First-principles data

Formula  Space group  Case  Method  Remark  Result
Ir  Fm-3m  jump of one solute Ti atom into a neighboring Ir vacancy, 2.72 Å jump with fractional vector 0, 0.5, 0.5  RPBE + a wind-force scattering model  the same calculation in r2SCAN missed its lab check; its sign is often wrong in transition metals  electron-wind coefficient K, the wind's effective charge times the resistivity (negative if pushed along the electron flow) (current along the jump) 96 μΩ cm
elemental rhodium  Fm-3m, no. 225  vacancy-mediated jump of one Nb solute atom into an adjacent vacant Rh site, jump vector (0, 0.5, 0.5) in fractional coordinates, jump length 2.69 Å  r2SCAN + a wind-force scattering model  this method missed its lab check; its sign is often wrong in transition metals  electron-wind coefficient K, the wind's effective charge times the resistivity (negative if pushed along the electron flow) (current along the jump) 100 μΩ cm
vanadium disilicide  P6222, no. 180  single V self-diffusion hop by the vacancy mechanism, jump vector (0.5, 0, -0.33) in fractional coordinates, jump length 3.09 Å  r2SCAN + a wind-force scattering model  this method missed its lab check; rough, as the atom's moment jumps along the path; not relaxed in its magnetic state; its sign is often wrong in transition metals  electron-wind coefficient K, the wind's effective charge times the resistivity (negative if pushed along the electron flow) (current along the jump) -135 μΩ cm; electron-wind coefficient K, the wind's effective charge times the resistivity (negative if pushed along the electron flow) (current along c) -18 μΩ cm; electron-wind coefficient K, the wind's effective charge times the resistivity (negative if pushed along the electron flow) (current across c) -236 μΩ cm
aluminium  Fm-3m, no. 225  vacancy-mediated jump of one Ti solute atom into an adjacent vacant Al site, jump vector (0, 0.5, 0.5) in fractional coordinates, jump length 2.83 Å  r2SCAN + a wind-force scattering model  this method missed its lab check  electron-wind coefficient K, the wind's effective charge times the resistivity (negative if pushed along the electron flow) (current along the jump) -710 μΩ cm
molybdenum  Im-3m, no. 229  vacancy-mediated jump of one Cr solute atom into an adjacent vacant Mo site, jump vector (0.5, 0.5, 0.5) in fractional coordinates, jump length 2.73 Å  PBEsol + a wind-force scattering model  the same calculation in r2SCAN missed its lab check; rough, as the atom's moment jumps along the path; the functionals differ widely; its sign is often wrong in transition metals  electron-wind coefficient K, the wind's effective charge times the resistivity (negative if pushed along the electron flow) (current along the jump) -60 μΩ cm
elemental tantalum  Im-3m, no. 229  vacancy-mediated jump of one Hf solute atom into an adjacent vacant Ta site, jump vector (0.5, 0.5, 0.5) in fractional coordinates, jump length 2.86 Å  PBEsol + a wind-force scattering model  the same calculation in r2SCAN missed its lab check; its sign is often wrong in transition metals  electron-wind coefficient K, the wind's effective charge times the resistivity (negative if pushed along the electron flow) (current along the jump) 74 μΩ cm
tantalum disilicide  P6222, no. 180  migration of a lattice Ta atom into a neighboring V_Ta site, jump vector (0.5, 0, -0.33) in fractional coordinates, jump length 3.24 Å  r2SCAN + a wind-force scattering model  this method missed its lab check; its sign is often wrong in transition metals  electron-wind coefficient K, the wind's effective charge times the resistivity (negative if pushed along the electron flow) (current along the jump) -393 μΩ cm; electron-wind coefficient K, the wind's effective charge times the resistivity (negative if pushed along the electron flow) (current along c) -477 μΩ cm; electron-wind coefficient K, the wind's effective charge times the resistivity (negative if pushed along the electron flow) (current across c) -323 μΩ cm
yttrium monosilicide  Cmcm, no. 63  migration of a lattice Si atom into a neighboring V_Si site, jump vector (-1, 0, 0) in fractional coordinates, jump length 4.28 Å  RPBE + a wind-force scattering model  the same calculation in r2SCAN missed its lab check; not relaxed in its magnetic state; the calculated sign isn't robust; its sign is often wrong in transition metals  electron-wind coefficient K, the wind's effective charge times the resistivity (negative if pushed along the electron flow) (current along the jump) -20 μΩ cm
elemental ruthenium  P63/mmc, no. 194  vacancy-mediated jump of one Mn solute atom into an adjacent vacant Ru site, jump vector (0.33, 0.67, 0.5) in fractional coordinates, jump length 2.64 Å  r2SCAN + a wind-force scattering model  this method missed its lab check; its sign is often wrong in transition metals  electron-wind coefficient K, the wind's effective charge times the resistivity (negative if pushed along the electron flow) (current along the jump) 50 μΩ cm; electron-wind coefficient K, the wind's effective charge times the resistivity (negative if pushed along the electron flow) (current along c) 44 μΩ cm; electron-wind coefficient K, the wind's effective charge times the resistivity (negative if pushed along the electron flow) (current across c) 61 μΩ cm
metallic silver  Fm-3m, no. 225  vacancy-mediated jump of one Mg solute atom into an adjacent vacant Ag site, jump vector (0, 0.5, 0.5) in fractional coordinates, jump length 2.9 Å  RPBE + a wind-force scattering model  the same calculation in r2SCAN missed its lab check  electron-wind coefficient K, the wind's effective charge times the resistivity (negative if pushed along the electron flow) (current along the jump) -60 μΩ cm
copper  Fm-3m, no. 225  vacancy-mediated jump of one Ga solute atom into an adjacent vacant Cu site, jump vector (0, 0.5, 0.5) in fractional coordinates, jump length 2.53 Å  PBEsol + a wind-force scattering model  the same calculation in r2SCAN missed its lab check  electron-wind coefficient K, the wind's effective charge times the resistivity (negative if pushed along the electron flow) (current along the jump) -151 μΩ cm
nickel disilicide  Fm-3m, no. 225  migration of a lattice Ni atom into a neighboring V_Ni site, jump vector (0, 0.5, 0.5) in fractional coordinates, jump length 3.81 Å  RPBE + a wind-force scattering model  the same calculation in r2SCAN missed its lab check; the real crystal may never be dilute in its defects; may depend on the cell's size; its sign is often wrong in transition metals; the jump passes through an intermediate minimum  electron-wind coefficient K, the wind's effective charge times the resistivity (negative if pushed along the electron flow) (current along the jump) -224 μΩ cm